Calculated properties

Within r²SCAN, SrMg₂As₂ (space group P3̄m1, trigonal) is found to have a density of 3.79 g cm⁻³, an energy above the lowest-energy combination of other phases of -125 meV atom⁻¹ and a cohesive energy of 3.35 eV atom⁻¹.
Within r²SCAN, Rh₂Bi₃ (space group P6₃/mmc, hexagonal) is found to have a density of 11.82 g cm⁻³, an energy above the lowest-energy combination of other phases of 99 meV atom⁻¹, a cohesive energy of 3.66 eV atom⁻¹ and a density of states at the Fermi energy of 0.55 per eV per atom.
Within r²SCAN+U, ZnV₂O₄ (space group I4₁/a, tetragonal) is found to have a density of 5.16 g cm⁻³ and an energy above the lowest-energy combination of other phases of -46 meV atom⁻¹. When ZnV2O4 (spinel, Fd-3m) is measured, the density is 5.17 g/cm³ (X-ray density).
Within r²SCAN, YCu₂Ga₂ (space group P4/nmm, tetragonal) is found to have a density of 7.03 g cm⁻³, an energy above the lowest-energy combination of other phases of 1 meV atom⁻¹, a cohesive energy of 4.00 eV atom⁻¹ and a density of states at the Fermi energy of 0.45 per eV per atom.
Cu₂InGaS₄ (space group I4̄, tetragonal) was studied in r²SCAN, where its density equals 4.59 g cm⁻³, its energy above the lowest-energy combination of other phases equals 4 meV atom⁻¹ and its cohesive energy equals 3.78 eV atom⁻¹.
InTe₂Se (space group P2₁/m, monoclinic) was studied in r²SCAN+rVV10, where its density equals 6.24 g cm⁻³, its energy above the lowest-energy combination of other phases equals 84 meV atom⁻¹, its cohesive energy equals 2.86 eV atom⁻¹ and its density of states at the Fermi energy equals 0.18 per eV per atom.
A-site-ordered perovskite CaCu₃V₄O₁₂ was studied in r²SCAN, where its density equals 5.43 g cm⁻³, its energy above the lowest-energy combination of other phases equals 28 meV atom⁻¹, its cohesive energy equals 5.53 eV atom⁻¹ and its density of states at the Fermi energy equals 0.30 per eV per atom.
Within r²SCAN, AuInO₂ (space group R3̄m, rhombohedral) is found to have a density of 9.68 g cm⁻³ and a cohesive energy of 4.05 eV atom⁻¹.
Within r²SCAN, BaCuS₃ (space group P2₁/c, monoclinic) is found to have a density of 4.01 g cm⁻³, an energy above the lowest-energy combination of other phases of 105 meV atom⁻¹ and a cohesive energy of 3.97 eV atom⁻¹.
Within r²SCAN+rVV10, Y₃N₂ (space group R3̄m, rhombohedral) is found to have a density of 5.34 g cm⁻³, an energy above the lowest-energy combination of other phases of 32 meV atom⁻¹, a cohesive energy of 6.12 eV atom⁻¹ and a density of states at the Fermi energy of 0.39 per eV per atom.
PuMnGe (space group Pmn2₁, orthorhombic) was studied in r²SCAN, where its density equals 10.22 g cm⁻³, its energy above the lowest-energy combination of other phases equals -40 meV atom⁻¹, its cohesive energy equals 4.00 eV atom⁻¹ and its density of states at the Fermi energy equals 0.55 per eV per atom.
RbLaSe₂ (space group R3̄m, rhombohedral) was studied in r²SCAN+rVV10, where its density equals 4.70 g cm⁻³, its energy above the lowest-energy combination of other phases equals -143 meV atom⁻¹ and its cohesive energy equals 4.69 eV atom⁻¹.
Within r²SCAN, Ca₂SnO₄ (space group Pbca, orthorhombic) is found to have a density of 4.61 g cm⁻³, an energy above the lowest-energy combination of other phases of 44 meV atom⁻¹ and a cohesive energy of 5.35 eV atom⁻¹.
Mg₄Te₃S (space group Pmm2, orthorhombic) was studied in r²SCAN, where its density equals 3.47 g cm⁻³, its energy above the lowest-energy combination of other phases equals 39 meV atom⁻¹ and its cohesive energy equals 3.25 eV atom⁻¹.
Dy₂SbSe (space group Pmmn, orthorhombic) was studied in r²SCAN, where its density equals 8.21 g cm⁻³, its energy above the lowest-energy combination of other phases equals 9 meV atom⁻¹ and its density of states at the Fermi energy equals 0.32 per eV per atom.
Zr₃Cd₄ (space group I4/mmm, tetragonal) was studied in r²SCAN, where its density equals 7.96 g cm⁻³, its energy above the lowest-energy combination of other phases equals 3 meV atom⁻¹, its cohesive energy equals 3.19 eV atom⁻¹ and its density of states at the Fermi energy equals 0.64 per eV per atom.
Ag₃V₄O₁₂ (space group P1, triclinic) was studied in r²SCAN+U, where its density equals 4.91 g cm⁻³ and its energy above the lowest-energy combination of other phases equals 27 meV atom⁻¹.
Bi₇PtSb₂₄S₄₈ (space group P1, triclinic) was studied in r²SCAN+rVV10, where its density equals 5.10 g cm⁻³, its energy above the lowest-energy combination of other phases equals 42 meV atom⁻¹ and its cohesive energy equals 3.30 eV atom⁻¹.
Within r²SCAN+rVV10, K2AgBiCl6 (space group Fm-3m) is found to have a density of 3.36 g cm⁻³, an energy above the lowest-energy combination of other phases of 81 meV atom⁻¹ and a cohesive energy of 3.07 eV atom⁻¹.
Within r²SCAN, SrLaPt₈B₂ (space group P6/mmm, hexagonal) is found to have a density of 15.03 g cm⁻³, an energy above the lowest-energy combination of other phases of -16 meV atom⁻¹, a cohesive energy of 6.12 eV atom⁻¹ and a density of states at the Fermi energy of 0.28 per eV per atom.
RuBe₈Ge₃Si₄P₁₆ (space group I4̄, tetragonal) was studied in r²SCAN, where its density equals 3.05 g cm⁻³, its energy above the lowest-energy combination of other phases equals 60 meV atom⁻¹ and its cohesive energy equals 4.15 eV atom⁻¹.
Within r²SCAN+rVV10, B3 MgO is found to have a density of 2.83 g cm⁻³, an energy above the lowest-energy combination of other phases of 171 meV atom⁻¹ and a cohesive energy of 5.19 eV atom⁻¹. When MgO (Fm-3m) is measured, the cohesive energy is 1000 kJ/mol. When MgO (magnesia, Fm-3m) is measured, the density is 3.58 g/cm³.
Within r²SCAN+rVV10, Dy₃NTe₃ (space group P2₁/c, monoclinic) is found to have a density of 7.50 g cm⁻³ and an energy above the lowest-energy combination of other phases of -4 meV atom⁻¹.
Y₂Ni₂In (space group Cmmm, orthorhombic) was studied in GGA-PBEsol, where its density equals 6.91 g cm⁻³, its energy above the lowest-energy combination of other phases equals -29 meV atom⁻¹ and its density of states at the Fermi energy equals 0.56 per eV per atom.
Nb₃Cr₃N (space group Fd3̄m, cubic) was studied in GGA-PBEsol, where its density equals 8.14 g cm⁻³, its energy above the lowest-energy combination of other phases equals 15 meV atom⁻¹ and its density of states at the Fermi energy equals 1.11 per eV per atom.
Within r²SCAN, Ga₂GeO₄(OH)₂ (space group Pna2₁, orthorhombic) is found to have a density of 5.13 g cm⁻³, an energy above the lowest-energy combination of other phases of 20 meV atom⁻¹ and a cohesive energy of 4.57 eV atom⁻¹.
Within r²SCAN, Pd₁₅OsSe₃₂ (space group P1̄, triclinic) is found to have a density of 7.21 g cm⁻³, an energy above the lowest-energy combination of other phases of 38 meV atom⁻¹, a cohesive energy of 3.42 eV atom⁻¹ and a density of states at the Fermi energy of 0.12 per eV per atom.
Ta₃WC₂ (space group P3̄m1, trigonal) was studied in r²SCAN, where its density equals 15.48 g cm⁻³, its energy above the lowest-energy combination of other phases equals 61 meV atom⁻¹, its cohesive energy equals 8.37 eV atom⁻¹ and its density of states at the Fermi energy equals 0.33 per eV per atom.
Within r²SCAN, Ba₆Ca₂Ru₃TaO₁₈ (space group P3m1, trigonal) is found to have a density of 6.21 g cm⁻³, an energy above the lowest-energy combination of other phases of 10 meV atom⁻¹ and a cohesive energy of 5.75 eV atom⁻¹.
Within r²SCAN, pyrite-type RhTe₂ is found to have a density of 8.66 g cm⁻³, an energy above the lowest-energy combination of other phases of 37 meV atom⁻¹, a cohesive energy of 3.76 eV atom⁻¹ and a density of states at the Fermi energy of 0.66 per eV per atom. As measured, it has a density of 8.89 g/cm³ (pyrite, polycrystal, X-ray density from lattice parameter).
Within vdW-DF-cx, merenskyite (PdTe₂) is found to have a density of 8.29 g cm⁻³, an energy above the lowest-energy combination of other phases of -47 meV atom⁻¹ and a density of states at the Fermi energy of 0.49 per eV per atom. When it is measured, the density is 8.33 g/cm³ (Cd(OH)2 (C6) type, single crystal, pycnometry).
VFeAs₂ (space group Pmc2₁, orthorhombic) was studied in r²SCAN, where its density equals 6.88 g cm⁻³, its energy above the lowest-energy combination of other phases equals 38 meV atom⁻¹, its cohesive energy equals 4.11 eV atom⁻¹ and its density of states at the Fermi energy equals 0.40 per eV per atom.